Calculated properties

## Cu6Eu2P5 in I4/mmm
PBE+U results
formation energy: -0.49 eV per atom

## Bi4SeTe5, sheet, uniaxial strain of +2.4% in the sheet plane, transverse to the shortest primitive vector
HSE06@PBE results
theoretical bandgap: 1.10 eV